Computed values

CsBe3SeI5 (P21) by r2SCAN+rVV10 → net magnetization 0.00 μB/atom
bcc Ra by DFT (r2SCAN) → net magnetization 0.00 μB/atom
orthorhombic CsC2N2I3 (Pmmn) by r2SCAN+rVV10 → net magnetization 0.00 μB/atom
trigonal Rb3ScBr6 (P-31c) by DFT-PBE → net magnetization 0.00 μB/atom